Calculated properties

reaction of NH3 with SiF3–OSiH3 (model compound for SiO2) that cleaves the Si–O linkage in aqueous solution, microsolvated by 3 extra waters, 1 mol/L etchant, associative route by ωB97M-V/C-PCM//B3LYP-D4 (remark: this method missed its lab check; the change with temperature is unreliable; another of the molecules may react from a side branch more easily) => log10 of the Eyring rate constant per bond (s⁻¹) at 80 °C and 1 M etchant 5.9